Relaxed structures from a DFT study of perovskite BaTiO3 with 2 Nd for Ba and 1 Ba vacancy in 8 formula units; lowest arrangement found, stress-free

They can include metastable forms, forms that only their symmetry keeps from distorting, and reference structures, such as a clean host or a free molecule. Many lattices were held, and may come from another functional. Learned potentials proposed many of the starting structures, and made any amorphous part.

A crystal, started in the perovskite structure (Ba5Nd2Ti8O24), loosely relaxed in PBEsol with the lattice free:
{"group": "Pmm2", "cell": {"a": 7.785, "b": 7.832, "c": 8.052}, "sites": [["Ba", "1a", 0, 0, 0.0043], ["Ba", "1a", 0, 0, 0.5078], ["Ba", "1b", 0, 0.5, 0.0094], ["Ba", "1c", 0.5, 0, 0.0065], ["Ba", "1d", 0.5, 0.5, 0.5059], ["Nd", "1c", 0.5, 0, 0.538], ["Nd", "1d", 0.5, 0.5, 0.0308], ["O", "2e", 0.2536, 0, 0.7424], ["O", "2e", 0.2588, 0, 0.2454], ["O", "2f", 0.2601, 0.5, 0.2362], ["O", "2f", 0.2727, 0.5, 0.7554], ["O", "2g", 0, 0.2441, 0.2445], ["O", "2g", 0, 0.2507, 0.751], ["O", "2h", 0.5, 0.2339, 0.7371], ["O", "2h", 0.5, 0.2633, 0.2327], ["O", "4i", 0.2596, 0.2579, 0.9901], ["O", "4i", 0.2689, 0.2344, 0.4925], ["Ti", "4i", 0.248, 0.2564, 0.7606], ["Ti", "4i", 0.2483, 0.2506, 0.2679]]}

A crystal, started in the perovskite structure (5 Ba, 2 Nd, 24 O and 8 Ti atoms), loosely relaxed in PBEsol with the lattice free:
39
Lattice="7.8069 0 -0.0012 0 7.8274 -0.0075 -0.0011 -0.0075 7.993" pbc="T T T"
Ba 3.835 0 -0.001
Nd 3.831 3.907 0.14
Nd 7.732 3.896 0.137
O 3.838 2.059 1.835
O 1.904 3.929 1.834
O 5.772 3.929 1.839
O 7.74 5.731 1.843
O 3.838 5.796 1.844
O 1.912 0.017 1.933
O 5.761 0.017 1.931
O 7.74 2.121 1.86
Ti 1.85 1.918 2.022
Ti 5.815 1.919 2.022
Ti 1.848 5.903 2.014
Ti 5.816 5.903 2.014
O 1.876 1.971 3.881
O 5.796 1.969 3.882
O 1.869 5.885 3.871
O 5.804 5.887 3.871
Ba 3.834 0.001 4.037
Ba 3.835 3.921 4.024
Ba 7.739 3.922 4.018
Ba 7.738 0.002 4.07
O 5.798 3.942 5.949
O 1.916 0.034 5.968
O 5.759 0.035 5.97
O 3.839 2.041 6.025
O 7.741 2.071 5.994
O 1.883 3.942 5.954
O 7.742 5.824 5.98
O 3.84 5.856 5.986
Ti 1.849 1.934 6.12
Ti 5.814 1.932 6.119
Ti 1.848 5.85 6.12
Ti 5.812 5.846 6.118
O 1.914 2.174 7.938
O 5.761 2.181 7.937
O 1.935 5.689 7.934
O 5.741 5.683 7.934

A crystal, started in the perovskite structure (Ba5Nd2Ti8O24), loosely relaxed in PBEsol with the lattice free:
{"group": "P-42m", "cell": {"a": 7.852, "c": 7.843}, "sites": [["Ba", "1d", 0.5, 0.5, 0], ["Ba", "2e", 0, 0.5, 0], ["Ba", "2f", 0, 0.5, 0.5], ["Nd", "1a", 0, 0, 0], ["Nd", "1c", 0, 0, 0.5], ["O", "4n", 0.2308, 0.2308, 0.5009], ["O", "4n", 0.2419, 0.2419, 0.0006], ["O", "8o", 0.0005, 0.2364, 0.2465], ["O", "8o", 0.2431, 0.4991, 0.752], ["Ti", "4n", 0.2472, 0.2472, 0.2494], ["Ti", "4n", 0.2578, 0.2578, 0.7423]]}

A crystal, started in the perovskite structure (Ba5Nd2Ti8O24), loosely relaxed in PBEsol with the lattice free:
{"group": "P222", "cell": {"a": 7.841, "b": 7.846, "c": 7.869}, "sites": [["Ba", "1d", 0, 0, 0.5], ["Ba", "1e", 0.5, 0.5, 0], ["Ba", "1f", 0.5, 0, 0.5], ["Ba", "1g", 0, 0.5, 0.5], ["Ba", "1h", 0.5, 0.5, 0.5], ["Nd", "1a", 0, 0, 0], ["Nd", "1b", 0.5, 0, 0], ["O", "4u", 0.0006, 0.234, 0.7611], ["O", "4u", 0.2475, 0.2497, 0.4967], ["O", "4u", 0.2512, 0.0008, 0.2411], ["O", "4u", 0.2528, 0.4983, 0.7518], ["O", "4u", 0.2564, 0.226, 0.9992], ["O", "4u", 0.4988, 0.2411, 0.2402], ["Ti", "4u", 0.2406, 0.2571, 0.7624], ["Ti", "4u", 0.2512, 0.2478, 0.2511]]}

A crystal, started in the perovskite structure (5 Ba, 2 Nd, 24 O and 8 Ti atoms), loosely relaxed in PBEsol with the lattice free:
39
Lattice="7.9954 -0.0073 -0.0004 -0.0072 7.8255 0.0003 -0.0008 0.0003 7.8063" pbc="T T T"
Ba 3.979 0.012 0.001
Ba 7.934 0.004 0.001
O 2.127 2.044 0
Nd 3.829 3.93 0.004
Ba 7.94 3.91 0.001
O 2.135 5.781 0
O 4.03 2.145 1.903
O 2.136 3.911 1.933
O 4.026 5.658 1.922
O 2.038 7.822 1.925
O 5.997 7.798 1.921
Ti 1.956 1.934 1.987
O 0.099 1.955 1.967
Ti 5.844 1.981 1.987
O 6.011 3.891 1.956
O 0.089 5.868 1.961
Ti 1.948 5.918 1.985
Ti 5.843 5.896 1.985
Ba 7.901 0.003 3.904
O 5.985 2.009 3.902
O 2.126 2.11 3.903
Nd 3.832 3.941 3.909
Ba 7.945 3.91 3.904
O 2.11 5.718 3.904
O 5.97 5.763 3.903
Ti 1.955 1.935 5.826
O 0.098 1.954 5.84
Ti 5.845 1.984 5.829
O 6.015 3.891 5.846
O 0.088 5.869 5.847
Ti 1.947 5.919 5.826
Ti 5.844 5.897 5.826
O 4.029 2.15 5.901
O 2.132 3.912 5.873
O 4.026 5.653 5.883
O 2.039 7.822 5.883
O 5.995 7.798 5.885
O 5.977 1.978 7.804
O 5.94 5.791 7.805

A crystal, started in the perovskite structure (Ba5Nd2Ti8O24), relaxed in PBEsol with the lattice free:
{"group": "P4mm", "cell": {"a": 7.82, "c": 7.995}, "sites": [["Ba", "1b", 0.5, 0.5, 0.0079], ["Ba", "2c", 0, 0.5, 0.0056], ["Ba", "2c", 0, 0.5, 0.5071], ["Nd", "1a", 0, 0, 0.0316], ["Nd", "1a", 0, 0, 0.5337], ["O", "4d", 0.2313, 0.2313, 0.4944], ["O", "4d", 0.2405, 0.2405, 0.9923], ["O", "4e", 0, 0.2382, 0.7421], ["O", "4e", 0, 0.2384, 0.2375], ["O", "4f", 0.2429, 0.5, 0.7529], ["O", "4f", 0.2431, 0.5, 0.2466], ["Ti", "4d", 0.2523, 0.2523, 0.2676], ["Ti", "4d", 0.2528, 0.2528, 0.7601]]}

A crystal, started in the perovskite structure (Ba5Nd2Ti8O24), relaxed in r2SCAN+rVV10 with the lattice free:
{"group": "P4mm", "cell": {"a": 7.846, "c": 7.987}, "sites": [["Ba", "1b", 0.5, 0.5, 0.0069], ["Ba", "2c", 0, 0.5, 0.005], ["Ba", "2c", 0, 0.5, 0.5062], ["Nd", "1a", 0, 0, 0.026], ["Nd", "1a", 0, 0, 0.5276], ["O", "4d", 0.2321, 0.2321, 0.495], ["O", "4d", 0.2406, 0.2406, 0.9926], ["O", "4e", 0, 0.2378, 0.7435], ["O", "4e", 0, 0.238, 0.24], ["O", "4f", 0.2435, 0.5, 0.7528], ["O", "4f", 0.2435, 0.5, 0.2474], ["Ti", "4d", 0.2526, 0.2526, 0.2673], ["Ti", "4d", 0.253, 0.253, 0.7589]]}

A crystal, started in the perovskite structure (Ba5Nd2Ti8O24), relaxed in LDA with the lattice free:
{"group": "P4mm", "cell": {"a": 7.773, "c": 7.832}, "sites": [["Ba", "1b", 0.5, 0.5, 0.0056], ["Ba", "2c", 0, 0.5, 0.004], ["Ba", "2c", 0, 0.5, 0.5049], ["Nd", "1a", 0, 0, 0.0202], ["Nd", "1a", 0, 0, 0.5236], ["O", "4d", 0.2308, 0.2308, 0.4977], ["O", "4d", 0.2414, 0.2414, 0.9964], ["O", "4e", 0, 0.2369, 0.7473], ["O", "4e", 0, 0.2375, 0.2409], ["O", "4f", 0.2428, 0.5, 0.7527], ["O", "4f", 0.243, 0.5, 0.2474], ["Ti", "4d", 0.2523, 0.2523, 0.2632], ["Ti", "4d", 0.2528, 0.2528, 0.756]]}

A crystal, started in the perovskite structure (Ba5Nd2Ti8O24), loosely relaxed in PBEsol with the lattice free:
{"group": "P4mm", "cell": {"a": 7.793, "c": 8.148}, "sites": [["Ba", "1b", 0.5, 0.5, 0.505], ["Ba", "2c", 0, 0.5, 0.006], ["Ba", "2c", 0, 0.5, 0.5034], ["Nd", "1a", 0, 0, 0.5602], ["Nd", "1b", 0.5, 0.5, 0.0528], ["O", "4d", 0.2311, 0.2311, 0.4872], ["O", "4d", 0.2736, 0.2736, 0.991], ["O", "4e", 0, 0.2461, 0.7448], ["O", "4e", 0, 0.2567, 0.236], ["O", "4f", 0.2483, 0.5, 0.7347], ["O", "4f", 0.2578, 0.5, 0.2476], ["Ti", "4d", 0.2405, 0.2405, 0.2609], ["Ti", "4d", 0.2522, 0.2522, 0.7708]]}
